First-principles data

With LDA, we obtain for arsenic substituting for tellurium (site 4 of 4) in SnHfS2Te2 (P3m1, No. 156) (1 in 12) an electronic DOS in a window of about ±0.4 eV centered on the Fermi energy of 0.321 states/eV per atom.